Ru(EtCp) adsorbed on Al/Ru-terminated RuAl(110) by rev-vdW-DF2 → shortest bond from adsorbate Ru to surface Ru 2.39 Å, shortest bond from adsorbate Ru to surface Al 2.67 Å, longest C-C bond length within the adsorbate 1.52 Å, longest Ru-C bond length within the adsorbate 2.28 Å